orthorhombic Ca$_{6}$Pd$_{5}$Ag [Cmmm, no. 65] / DFT (r2SCAN) / plasma frequency: 4.39 eV / rms Fermi velocity: 7.61 ×10⁵ m/s / resistivity times mean free path: 21.0 ×10⁻¹⁶ Ω m² / lowest plasma frequency: 4.32 eV / highest plasma frequency: 4.48 eV / resistivity times mean free path along best axis: 20.3 ×10⁻¹⁶ Ω m²
rhombohedral Sr$_{2}$Pd$_{3}$In [R$\bar{3}$m, no. 166] / DFT (r2SCAN) / plasma frequency: 3.89 eV / rms Fermi velocity: 5.48 ×10⁵ m/s / resistivity times mean free path: 18.8 ×10⁻¹⁶ Ω m² / lowest plasma frequency: 3.75 eV / highest plasma frequency: 4.17 eV / resistivity times mean free path along best axis: 15.6 ×10⁻¹⁶ Ω m²
monoclinic Ba$_{3}$PdZn$_{3}$ [C2/m, no. 12] / DFT (r2SCAN) / plasma frequency: 2.30 eV / rms Fermi velocity: 3.15 ×10⁵ m/s / resistivity times mean free path: 31.9 ×10⁻¹⁶ Ω m² / lowest plasma frequency: 1.89 eV / highest plasma frequency: 2.77 eV / resistivity times mean free path along best axis: 23.1 ×10⁻¹⁶ Ω m²
monoclinic Hf$_{3}$Cu$_{4}$Zn$_{2}$ [C2/m, no. 12] / DFT (r2SCAN) / plasma frequency: 4.64 eV / rms Fermi velocity: 4.38 ×10⁵ m/s / resistivity times mean free path: 10.9 ×10⁻¹⁶ Ω m² / lowest plasma frequency: 3.83 eV / highest plasma frequency: 5.83 eV / resistivity times mean free path along best axis: 7.53 ×10⁻¹⁶ Ω m²